First-principles data

| Formula | Space group | System | Method | Remark | Result |
|---|---|---|---|---|---|
| ZrGeO4 (zirconium germanate) | P-4m2 | - | PBEsol | doubtful | direction-averaged hole mass mh (harmonic mean) 1.557 m₀ |
| Mg2ZnO3 | P-3m1 | [0001] axis strained uniaxially by -3.6% | r2SCAN | - | cell volume per atom 9.2 Å^3/atom |